Simulation summary

compound	symmetry	case	functional	remark	net spin moment [μ_B/atom]
orthorhombic PtNi4Zn	No. 65	antiferromagnetic order between adjacent (001) planes	DFT (PBEsol)	doubtful	0.0
hexagonal VZnGa	No. 194	-	r²SCAN+D3(BJ)	-	0.5
cubic HfMnIr2	No. 225	-	AM05	-	1.2
cubic Ni3In	No. 221	-	HISS	-	0.3
LiLu2RuO6	C2/m	-	hybrid DFT (HSE06)	-	0.3
tetragonal FeNi4Zn2Sn	No. 123	in the unit cell of FeIr4Zn2Sn	hybrid DFT (HSE06)	-	0.7
rhombohedral VTe2	No. 160	at 1.5 GPa	rev-vdW-DF2	-	0.3
hexagonal FeB2	No. 191	-	DFT (PBEsol)	-	0.2
tetragonal CrPt6As	No. 123	-	DFT (PBEsol)	-	0.5
tetragonal Fe2CrCSn	No. 123	-	MGGAC	-	1.2
rhombohedral GaCoF6	No. 148	+1.5% strain along the [0001] axis, no transverse cell relaxation	hybrid DFT (HSE06)	-	0.5
orthorhombic RuCo5Cu2	No. 71	[001], [100] shear strain component = +4.5%	DFT (r2SCAN)	-	1.4
orthorhombic Ag2CoGeSe4	No. 31	-	BLYP	not the ground state	0.3
MnFe6Ga6	Immm	-	DFT (r2SCAN)	-	1.3
Mg6MnAs2	P-62m	+0.75% uniaxial strain along [0001]	TPSS	-	0.4
MnPd3Au4	Immm	-	DFT (r2SCAN)	-	0.6
Co4AgRu5	P4/mmm	-	hybrid DFT (HSE06)	doubtful	1.7
monoclinic Na2TlFeO4	No. 10	-	hybrid DFT (HSE06)	-	0.0
KRhF6	R-3	-	TM	-	0.2
CrRuP	Pnma	+0.8% biaxial strain in the (001) plane	HLE16	-	0.0
hexagonal ZnNi5	No. 189	in the unit cell of MgNi5	DFT (PBEsol)	-	0.3
hexagonal ZrMn6GaSn5	No. 187	in the unit cell of ZrMn6GaPb5	optPBE-vdW	-	1.0
tetragonal MnAl3	No. 136	+1.6% biaxial strain parallel to (001)	MN15-L	-	0.3
orthorhombic YCrFeCoC	No. 47	-1.5% biaxial strain parallel to (001)	DFT (PBEsol)	-	0.3